| compound | symmetry | case | theory | remark | result |
|---|---|---|---|---|---|
| tetragonal potassium calcium magnesium arsenide (K2CaMgAs2) | P-4m2, No. 115 | substitutional Si on the As site (Si_{As}), 1 out of 8 | DFT-LDA | doubtful: it includes the strain energy of another functional's geometry | substitution energy E_sub 2.66 eV |
| tetragonal SrCa3Pd4 intermetallic | P4/mmm, No. 123 | - | HSE06 hybrid DFT | - | mean density of states in a window of roughly ±0.4 eV centred on E_F 0.265 states/eV per atom |
| rhombohedral zirconium molybdenum carbide (Zr2Mo2C3) | R3m, No. 160 | (11-20)-oriented surface, 4.7 Å thick layer | GGA-PBEsol | - | surface energy γ 2.72 J m-2 |
| orthorhombic Zr2Al3 intermetallic | Fdd2, No. 43 | substitutional Ni on the Al site (Ni_{Al}) (10-fold site), 1 out of 18 | r2SCAN+SOC | - | mean density of states in a window of roughly ±0.4 eV centred on E_F 0.593 states/eV per atom |
| titanium vanadium oxide (TiVO4) | - | (010)-oriented film, approximately 8 Å in thickness, {100}-oriented in the parent tetragonal frame, sulfur in place of the outermost oxygen | GGA-PBEsol | - | maximum local spin moment 0.859 μ_B |
| trigonal Nb6FeSn2 intermetallic | P31m, No. 157 | neutral Sn on the Nb site (Sn_{Nb}) (14-fold site), 27 atoms per supercell | SOGGA | - | mean density of states in a window of roughly ±0.4 eV centred on E_F 0.761 states/eV per atom |
| monoclinic thallium zirconium sulfide (Tl2ZrS3) | P21/m, No. 11 | neutral Zr vacancy (V_{Zr}), supercell size: 24 atoms, reference: pure elements | GGA-PBEsol | doubtful: it includes the strain energy of another functional's geometry | defect formation energy 7.24 eV |
| trigonal Sr3SeTe2 | P-3m1, No. 164 | - | DFT-LDA | doubtful | electron effective mass 0.33 mₑ |
| rhombohedral scandium silver carbide (Sc2Ag2C) | R-3m, No. 166 | - | PET-OMAD-S (machine-learned potential) | - | B_0 83 GPa |
| WMo3S4Te4 | P-6m2 | Bi substituting for S (next to 3 Mo), 1 in 16 | r2SCAN+rVV10 | - | lattice parameter a 3.352 Å; c-axis lattice parameter 26.89 Å; mean dopant–neighbour distance over the 3 closest atoms 2.839 Å; volume change per atom 1.378 % |
| tetragonal Ba2Mg2As2O | I4/mmm, No. 139 | - | SevenNet-l3i5 (machine-learned potential) | - | mean atomic volume 24.9 A^3/atom |
| monoclinic Sr2IrCd2 intermetallic | C2/m, No. 12 | - | HSE06 hybrid DFT | - | mean density of states in a window of roughly ±0.4 eV centred on E_F 0.414 states/eV per atom |
| tetragonal potassium cadmium tin sulfide (K2CdSnS4) | I-4, No. 82 | (100)-oriented surface, 10.9 Å thick layer | HSE06 hybrid DFT | - | theoretical direct gap E_g,dir 2.917 eV |
| tetragonal magnesium silver gallium selenide (Mg2AgGaSe4) | I-42m, No. 121 | - | SOGGA | - | B_0 54 GPa |
| tetragonal zirconium platinum palladium silicide (Zr2Pt3PdSi4) | P-4m2, No. 115 | neutral Si self-interstitial (Si_{i}), 40 atoms per supercell | vdW-DF3-opt2 | - | mean density of states in a window of roughly ±0.4 eV centred on E_F 0.440 states/eV per atom |
| cubic HfRuCoAl intermetallic | F-43m, No. 216 | substitutional Ga on the Al site (Ga_{Al}), 1 out of 8 | MS-PBEl | - | mean density of states in a window of roughly ±0.4 eV centred on E_F 0.148 states/eV per atom |